First-principles data

Within DFT (r2SCAN), rhombohedral Hg7S2Se2Te3 [R3m] is found to have a lowest zone-center optical phonon frequency (negative if imaginary) of 11.22 cm⁻¹.

Within HSE03, orthorhombic Zr3Mo [Immm] is found to have a lowest zone-center optical phonon frequency (negative if imaginary) of -38.98 cm⁻¹.

beta-TaNO (+1.6% isotropic strain within the (010) plane) was studied in DFT (PBEsol), where its lowest zone-center optical phonon frequency (negative if imaginary) equals 125.9 cm⁻¹, its average electronic part of the relative permittivity equals 8.847 and its directionally averaged long-wavelength refractive index equals 2.974.

monoclinic aluminium niobate [P2/c] (-2% isotropic strain within the (100) plane) was studied in DFT (r2SCAN), where its lowest zone-center optical phonon frequency (negative if imaginary) equals 155.8 cm⁻¹, its average electronic part of the relative permittivity equals 4.673 and its directionally averaged long-wavelength refractive index equals 2.162.

monoclinic ordered Cs0.75Rb1.25S [Pm] was studied in DFT (r2SCAN), where its lowest zone-center optical phonon frequency (negative if imaginary) equals 27.35 cm⁻¹, its average electronic part of the relative permittivity equals 3.423 and its directionally averaged long-wavelength refractive index equals 1.850.

Within hybrid DFT (HSE06), Pb4MgSe2Te3 [R3m] is found to have a lowest zone-center optical phonon frequency (negative if imaginary) of 30.28 cm⁻¹.

trigonal CrTiSi3C5 [P3m1] (+0.5% isotropic strain within the (0001) plane) was studied in CHGNet 0.3.0 (machine-learned potential), where its lowest zone-center optical phonon frequency (negative if imaginary) equals 14.35 cm⁻¹.

Within DFT (PBEsol), In4NPAs2 [P3m1] is found to have a lowest zone-center optical phonon frequency (negative if imaginary) of 32.60 cm⁻¹.

CdHgSTe [R3m] (-1.2% biaxial strain in the (10-10) plane) was studied in MACE-MPA-0 (machine-learned potential), where its lowest zone-center optical phonon frequency (negative if imaginary) equals 20.85 cm⁻¹.

Within DFT (r2SCAN), B4N2AsP [Pm] (at 1.5 GPa) is found to have a lowest zone-center optical phonon frequency (negative if imaginary) of 174.2 cm⁻¹.

Within DFT (r2SCAN), rhombohedral CaYPS [R3m] is found to have a lowest zone-center optical phonon frequency (negative if imaginary) of 143.8 cm⁻¹, an average κL at 300 K of 9.894 W/(m K), a κL perpendicular to c at 300 K of 11.29 W/(m K), a lattice thermal conductivity parallel to c (300 K) of 7.097 W/(m K) and an average lattice thermal conductivity of the isotopically pure crystal at 300 K of 10.20 W/(m K).

Within SevenNet-l3i5 (machine-learned potential), tetragonal Cu8Ga [I4/mmm] is found to have a lowest zone-center optical phonon frequency (negative if imaginary) of 124.5 cm⁻¹.

trigonal LaCaCu2Ga2 [P-3m1] was studied in PET-OMAD-S (machine-learned potential) (remark: doubtful: it relaxed to a cell whose proportions differ from the given one's by over 8%), where its lowest zone-center optical phonon frequency (negative if imaginary) equals 69.72 cm⁻¹.

orthorhombic tin [Pbam] was studied in DFT (PBEsol) (remark: metallic, and in good metals electrons carry most of the heat; the lattice part leaves out scattering by electrons, so may be too high), where its lowest zone-center optical phonon frequency (negative if imaginary) equals 26.50 cm⁻¹, its average κL at 300 K equals 4.776 W/(m K) and its average lattice thermal conductivity of the isotopically pure crystal at 300 K equals 4.857 W/(m K). In the lab, Sn (β (white tin), I41/amd) shows a thermal conductivity of 0.64 W/(cm K).

Within SevenNet-0+D3(BJ) (machine-learned potential), hexagonal zinc telluride [P6422] is found to have a lowest zone-center optical phonon frequency (negative if imaginary) of 32.19 cm⁻¹.

monoclinic WAlO4 [C2/m] (+1% isotropic strain within the (010) plane) was studied in hybrid DFT (HSE06), where its lowest zone-center optical phonon frequency (negative if imaginary) equals 155.4 cm⁻¹.

trigonal Sc3As2S [P-3m1] (+3.6% biaxial strain in (0001), no Poisson relaxation) was studied in DFT (r2SCAN), where its lowest zone-center optical phonon frequency (negative if imaginary) equals 101.3 cm⁻¹.

monoclinic La2Fe2Al2C [C2/m] (+1.6% isotropic strain within the (001) plane) was studied in hybrid DFT (HSE06), where its lowest zone-center optical phonon frequency (negative if imaginary) equals 103.8 cm⁻¹.

Nb2Pd [Fmmm] (+1% biaxial strain in the (100) plane) was studied in hybrid DFT (HSE06), where its lowest zone-center optical phonon frequency (negative if imaginary) equals 72.90 cm⁻¹.

Within hybrid DFT (HSE06), rhombohedral YLiSTe [R-3m] is found to have a lowest zone-center optical phonon frequency (negative if imaginary) of 59.81 cm⁻¹.

Within SevenNet-0 (machine-learned potential), cubic TiRuCoGa [F-43m] (pressurized to 2 GPa) is found to have a lowest zone-center optical phonon frequency (negative if imaginary) of 118.5 cm⁻¹.

hexagonal yttria [P-3m1] (+5.4% [0001]/[11-20] shear strain) was studied in DFT (r2SCAN), where its lowest zone-center optical phonon frequency (negative if imaginary) equals 138.7 cm⁻¹, its average electronic part of the relative permittivity equals 4.115 and its directionally averaged long-wavelength refractive index equals 2.028. In the lab, unstrained Y2O3 (Ia-3) shows an electronic permittivity of 3.64 and a refractive index of 1.92 (at 589 nm).

cubic Ag6InSn [Fm-3m] was studied in PET-OMat-S (machine-learned potential), where its lowest zone-center optical phonon frequency (negative if imaginary) equals 52.90 cm⁻¹.

ScNb2B4 [Immm] was studied in DFT (PBEsol), where its lowest zone-center optical phonon frequency (negative if imaginary) equals 191.4 cm⁻¹, its electron-phonon coupling strength λ equals 0.220 and its 300 K electron mean free path equals 16.16 nm.

rhombohedral V4Ta [R-3m] was studied in DFT (PBEsol), where its lowest zone-center optical phonon frequency (negative if imaginary) equals 152.0 cm⁻¹, its phonon-limited basal-plane resistivity at 300 K equals 38.09 μΩ cm, its phonon-limited electrical resistivity ρc at 300 K equals 36.51 μΩ cm, its electron-phonon coupling strength λ equals 1.281 and its 300 K electron mean free path equals 1.563 nm.

rutile stannic oxide (+3.6% [001]/[110] shear strain) was studied in DFT (r2SCAN), where its lowest zone-center optical phonon frequency (negative if imaginary) equals 118.7 cm⁻¹.

Within vdW-DF2, cubic argon [Pm-3n] (pressurized to 1.5 GPa) (remark: doubtful: the pseudopotential, basis or grid may have caused an error) is found to have a lowest zone-center optical phonon frequency (negative if imaginary) of -62.05 cm⁻¹.

Within MACE-MPA-0 (machine-learned potential), BaLa2Mn [R3m] is found to have a lowest zone-center optical phonon frequency (negative if imaginary) of 23.20 cm⁻¹.

Within DFT (PBEsol), Sc2RuNi [P4/mmm] is found to have a lowest zone-center optical phonon frequency (negative if imaginary) of 143.7 cm⁻¹.

Within SevenNet-0 (machine-learned potential), LaLiSTe [R-3m] (+1.5% biaxial strain in the (10-10) plane, other dimensions held) is found to have a lowest zone-center optical phonon frequency (negative if imaginary) of 48.28 cm⁻¹.

Within DFT (PBEsol), GeSiO4 [P21/c] is found to have a lowest zone-center optical phonon frequency (negative if imaginary) of 185.1 cm⁻¹, an average κL at 300 K of 32.32 W/(m K) and an average lattice thermal conductivity of the isotopically pure crystal at 300 K of 33.77 W/(m K).

Within DFT (PBEsol), orthorhombic ordered K0.5Li2.5H2At [C222] is found to have a lowest zone-center optical phonon frequency (negative if imaginary) of -190.7 cm⁻¹, an average electronic part of the relative permittivity of 4.699 and a directionally averaged long-wavelength refractive index of 2.168.